First-principles data

Calculations on trigonal Al$_{3}$PN$_{2}$ [P3m1] with PET-OMAD-S (machine-learned potential) yield a shear modulus (Hill average) of 68.16 GPa, a Young's modulus (Hill average) of 175.1 GPa, an elastic constant C11 of 222.8 GPa, an elastic constant C12 of 87.62 GPa, an elastic constant C13 of 73.20 GPa and an elastic constant C33 of 315.6 GPa.
With HSE06+D3(BJ), we obtain for triclinic As$_{3}$PO$_{4}$F$_{4}$ [P1] a shear modulus (Hill average) of 5.37 GPa, a Young's modulus (Hill average) of 14.18 GPa, a highest zone-centre vibration of the computed cell of 912.7 cm⁻¹, an energy of mixing from AsOF and POF in the Cc structure of -2.333 meV/atom and a Poisson's ratio (Hill average) of 0.319.
Calculations on zinc-blende GaAs [F-43m] with GGA-PBEsol yield a shear modulus (Hill average) of 43.24 GPa, a Young's modulus (Hill average) of 107.5 GPa, an elastic constant C11 of 109.7 GPa, an elastic constant C12 of 49.57 GPa and an elastic constant C44 of 55.18 GPa. Experiment gives it a shear modulus of 48.8 GPa (zincblende, isotropic polycrystal average), a Young's modulus of 117 GPa, a C11 of 118 GPa (zincblende), a C12 of 53.5 GPa (cubic, single crystal, 298 K) and a C44 of 59.4 GPa (zinc blende).
Calculations on tetragonal CsLi$_{2}$SeCl [I4mm] with GGA-PBEsol yield a shear modulus (Hill average) of 11.58 GPa, a Young's modulus (Hill average) of 28.77 GPa, an elastic constant C11 of 44.40 GPa, an elastic constant C12 of 5.56 GPa and an elastic constant C13 of 11.42 GPa.